parallel bilayer of GaSe-type InS in AbbA AbbA stacking, stacking notation starts at the bottom, capitals mark anions / DFT (LDA) (remark: not checked against measurements) / stacking energy relative to AbbA BccB 76.27 meV per unit cell / vdW gap d_vdW (atomic plane to atomic plane) 3.608 Å
a bilayer of GaSe-type Ga2SSe (S-Ga-Ga-Se from the bottom) on GaS in AbbA AbbA stacking, sites lettered from the bottom, anions in capitals, strained to a common lattice / r2SCAN+rVV10 (remark: not checked against measurements) / stacking energy relative to AbbA BccB 66.38 meV per unit cell / vdW gap d_vdW (atomic plane to atomic plane) 3.830 Å / electrostatic potential step Δφ across the slab (vacuum above minus below) 214.8 mV
a parallel bilayer of GaS midway between AbbA BccB and AbbA CaaC stacking, at -4% biaxial strain, sites lettered from the bottom, anions in capitals / HSE06-D3(BJ) on r2SCAN+rVV10 geometries (remark: not checked against measurements; sensitive to the layer spacing, which this method didn't relax) / stacking energy relative to AbbA BccB 15.44 meV per unit cell
bilayer of GaSe-type In2SSe (S-In-In-Se from the bottom) on GaSe-type In2SSe (Se-In-In-S from the bottom) with its upper layer shifted 5/12 of the cell's long diagonal from AbbA AbbA stacking, sites lettered from the bottom, anions in capitals, AbbA BccB is at 1/3 / r2SCAN+rVV10 (remark: not checked against measurements) / stacking energy relative to AbbA BccB 12.85 meV per unit cell / vdW gap d_vdW (atomic plane to atomic plane) 3.060 Å / electrostatic potential step Δφ across the slab (vacuum above minus below) 22.6 mV